Simulation summary

DFT (PBEsol) gives HgTl2PbBr4 (space group C2/m) (-2.25% biaxial strain in the (010) plane, other dimensions held) (remark: without LO-TO splitting) a maximum zone-center phonon frequency (no LO-TO splitting) of 136 cm^-1.

AM05 predicts that Nb₂Rh₂BiSb (space group P4̄m2, tetragonal) (remark: doubtful) has a mean atomic volume of 20 Å3/atom.

hybrid DFT (HSE06) predicts that NbAu (space group P4/mmm, tetragonal) has a C13 of 155.1 GPa, a C33 of 296.6 GPa, a C44 of 122.8 GPa, a Poisson's ratio νH in the Hill approximation of 0.322, a longitudinal sound velocity vl (polycrystalline) of 4.639 km s⁻¹ and a shear sound speed (polycrystalline) of 2.377 km s⁻¹.

HISS predicts that gold (Au) (space group Fm3̄m, cubic) (+3% [001] uniaxial strain, lateral dimensions fixed) has a DOS near EF (about ±0.2 eV) of 0.226 states/eV per atom, an average vF of 17.16 10⁵ m/s, a ΔE vs. the undeformed cell of 8.169 meV per atom and a uniaxial stress (tension positive) of 4.522 GPa.

N12 predicts that Y₂ZrIr₃ (space group P3̄m1, trigonal) has an enthalpy of formation of -0.8 eV atom⁻¹.

HSE03 gives sodium hexafluorozirconate(IV) (Na₂ZrF₆) (space group P6̄2m, hexagonal) a theoretical minimum direct band gap of 8.835 eV.

DFT (r2SCAN) predicts that half-Heusler CuMgBi has a DOS near EF (about ±0.2 eV) of 0.156 states/eV per atom and an average vF of 7.625 10⁵ m/s.

DFT (PBEsol) predicts that AgZn₂GaTe₄ (space group I4̄2m, tetragonal) has an enthalpy of formation of -0.3 eV atom⁻¹.

DFT (PBEsol) gives Mg₄CdS₅ (space group R3m, rhombohedral) a Debye characteristic temperature from elastic data of 305.8 K.

DFT (r2SCAN) predicts that SnZn4Se5 (space group Imm2) (+0.5% biaxial strain in the (001) plane) has a longest center-to-vertex distance in the Zn coordination polyhedron of 2.601 angstrom and an out-of-plane strain ε⊥ for the (001) orientation of -0.729 %.

PET-OMat-S (machine-learned potential) gives Sc3AlN4 (space group Pm-3m) a mean atomic volume of 11 Å3/atom.

LC-ωPBE gives Li₃LaAs₂ (space group P3̄m1, trigonal) a theoretical bandgap energy of 4.9 eV.